First-principles data

Crystal; Symmetry; System; Theory; Remark; Result
RuCo4Ni5; P3m1; -; PBEsol+SOC; -; "density of states within about 0.2 eV of the Fermi level 1.303 states/eV per atom; largest spin moment on one atom 1.686 μB; largest orbital moment on one atom, in size 0.072 μB"
PtAgRu6; P2/m; -; DFT-PBEsol; -; "density of states within about 0.2 eV of the Fermi level 0.919 states/eV per atom; shear modulus (Hill average) 154.2 GPa; Young's modulus (Hill average) 392.5 GPa; Poisson's ratio (Hill average) 0.273; longitudinal speed of sound in a polycrystal 6.037 km/s; transverse speed of sound in a polycrystal 3.375 km/s"
hexagonal NbB2; -; +1.2% (10-10) biaxial strain; WC; -; "density of states within about 0.2 eV of the Fermi level 0.366 states/eV per atom; mean Fermi velocity 7.842 10⁵ m/s"
Pd3Sb2; Ibam; -; DFT-r2SCAN; -; density of states within about 0.2 eV of the Fermi level 0.390 states/eV per atom
Sc4Ir2Tl; R-3m; -; vdW-DF-C09; -; density of states within about 0.2 eV of the Fermi level 0.563 states/eV per atom
ScAgCuAl; F-43m; -; DFT-HSE06; -; "density of states within about 0.2 eV of the Fermi level 0.280 states/eV per atom; mean Fermi velocity 7.849 10⁵ m/s"
Hf2CoIr2NiAl2; P-4m2; -; DFT-PBEsol; -; "density of states within about 0.2 eV of the Fermi level 0.492 states/eV per atom; spin polarisation near the Fermi level 20.32 %; shear modulus (Hill average) 66.92 GPa; Young's modulus (Hill average) 180.9 GPa; elastic constant C11 311.6 GPa; elastic constant C12 124.5 GPa"
YAu2SnAl; P4/nmm; at the lattice parameters of YAu2GaAl; DFT (LDA); doubtful; density of states within about 0.2 eV of the Fermi level 0.284 states/eV per atom
TiNi7; P-6m2; -; r²SCAN+rVV10; -; "density of states within about 0.2 eV of the Fermi level 1.328 states/eV per atom; spin polarisation near the Fermi level -70.52 %; largest spin moment on one atom 0.668 μB"
PbHgSe2; C2/m; -; DFT-PBEsol; -; density of states within about 0.2 eV of the Fermi level 0.169 states/eV per atom
TiTaCo; Fmmm; +4.5% biaxial strain in the (010) plane; DFT-r2SCAN; -; "density of states within about 0.2 eV of the Fermi level 1.139 states/eV per atom; energy relative to the unstrained cell 40.51 meV/atom; mean in-plane stress, positive in tension 9.541 GPa"
NbGeO4; Cmmm; -; SCAN; -; density of states within about 0.2 eV of the Fermi level 0.233 states/eV per atom